Computed values

At the HSE06 level, interstitial hydrogen close to the interface of SiO2 with the (001) face of silicon (model 2) (interface 2, 0.1 Å deep in Si, 2 bonded Si neighbours when charged +1, 1 when charged -1) (remark: one site in one model; this method missed its lab check) shows an isotropic Si-29 hyperfine coupling constant of the atom with the largest spin density, charge state 0 of -154.9 MHz.

According to HSE06, a Si vacancy with added H near the interface of SiO2 on the polar faces of 4H-SiC (interface 1 (SiO2 on the silicon face, (0001), of 4H-SiC), 3.2 Å into the 4H-SiC) (remark: one site in one model; the defect moves or rebonds away from this site; this method missed its lab check) has an isotropic Si-29 hyperfine coupling constant of the atom with the largest spin density, charge state +2 of -15.5 MHz.

According to HSE06, a near-interface Si vacancy in Si3N4/Si(001) (depth 3.8 Å in Si (interface 2), site coordinated by 4 Si) (remark: one site in one model; this method missed its lab check) has an isotropic Si-29 hyperfine coupling constant of the atom with the largest spin density, charge state -1 of -402.5 MHz.

At the HSE06 level, an O vacancy near the interface of SiO2 on Si0.75Ge0.25(001) strained to Si (2.1 Å into the amorphous SiO2 from interface 2, at a site bonded to 2 Si) (remark: one site in one model; this method missed its lab check) shows an isotropic Si-29 hyperfine coupling constant of the atom with the largest spin density, charge state +1 of -1168.9 MHz.

According to HSE06, a vacant N site near the interface of SiO2 on Si3N4 (layer: amorphous Si3N4, distance from interface 1: 3.1 Å, bonded atoms: 3 Si) (remark: one site in one model; this method missed its lab check) has an isotropic Si-29 hyperfine coupling constant of the atom with the largest spin density, charge state +2 of -740.6 MHz.

At the HSE06 level, an N vacancy near the interface of Si4O5N2 on Si(001) (1.9 Å into the amorphous Si4O5N2 from interface 2, at a site bonded to 3 Si) (remark: one site in one model; this method missed its lab check) shows an isotropic Si-29 hyperfine coupling constant of the atom with the largest spin density, charge state 0 of -547.2 MHz.